Simulation summary

According to HSE06, a neutral Ru-on-Zr antisite (11-fold site) in ZrRuSi [Cc] (36-atom cell) (remark: doubtful: the average over energy may be far from the value at the Fermi level itself, and can even change the other way) has a density of states N(E) averaged over approximately EF ± 0.4 eV of 0.282 states/eV per atom.
At the HSE06 level, a Ge atom occupying a P lattice site in H2MnPCO6 [C2/m, No. 12] (1-in-4 replacement) shows an energy of substitution of 4.51 eV.